Within hybrid DFT (HSE06), Dy2O3 in P6322 (remark: 4f levels left out) is found to have a calculated direct gap Eg^dir of 4.32 eV. Measurements on Dy2O3 (Ia-3) find a band gap of 5.0 eV.
Within DFT (r2SCAN), MgNi2F6 in No. 136 is found to have a calculated direct gap Eg^dir of 3.54 eV.
Within hybrid DFT (HSE06), Mg2PbAs2 in No. 164 is found to have a calculated direct gap Eg^dir of 0.88 eV.
BaHgGe2Se6 in P1 was studied in hybrid DFT (HSE06), where its calculated direct gap Eg^dir equals 2.40 eV.